Computed values

optB88-vdW on rev-vdW-DF2 geometries gives an ordered monolayer of the carboxylic acid C12H24O2 (R-COOH → RCOO* + ½ H2, R = undecyl) on bare Ta(110) (3.72 molecules per nm², 2 per cell) (remark: this kind of calculation missed its lab check; such changes were mostly too negative; noisy by about 0.05 eV; a carboxylate has bent over, and binds through its carbon too) a work function change upon coating of -1.22 eV. r2SCAN+rVV10 on rev-vdW-DF2 geometries gives an ordered monolayer of the amine C10H6F17N (R-NH2 → RNH2*, R = 1H,1H,2H,2H-perfluorodecyl) on bare Pt(111) (2.5 molecules per nm², 1 per cell) (remark: this kind of calculation missed its lab check; such changes were mostly too negative) a work function change upon coating of -1.44 eV.